DFT results

* SrBaSeTe (R3m): DFT-PBEsol elastic constant C13 27.90 GPa, elastic constant C33 58.73 GPa, elastic constant C44 31.03 GPa, Poisson's ratio (Hill average) 0.256, longitudinal speed of sound in a polycrystal 3.654 km/s, transverse speed of sound in a polycrystal 2.094 km/s
* NaPSn (R3m, #160): MACE-MPA-0 (machine-learned potential) formation energy -0.32 eV per atom
* CdHg4SSeTe3 (Cm, #8): SevenNet-0 (machine-learned potential) transverse speed of sound in a polycrystal 1.109 km/s, elastic Debye temperature 115.8 K
* Mo2TaW (P4/mmm, #123): DFT (LDA) formation energy -0.14 eV per atom